Calculated properties

Calculations on Pt/Rh(111) under +1% strain at 350 °C and 100 Pa with RPBE (remark: counted from water less hydrogen) yield an energy of adsorbed O of 1.95 eV.